ScMn6AlGe5 (space group P-6m2) was studied in r²SCAN, where its formation energy from the elements equals -0.26 eV atom⁻¹.
K6Li2MnW6O24·12H2O (space group R-3m) was studied in r2SCAN+U+rVV10, where its bulk elastic modulus equals 41 GPa.
spinel CoMn2O4 was studied in PBEsol+DMFT at 600 K, where its magnetic-ion share of the DOS at whichever edge of that gap has the smaller share equals 45 %.
BaLa2O4 (space group Fd-3m) was studied in HSE, where its magnetic moment per atom equals 0.00 μB per atom.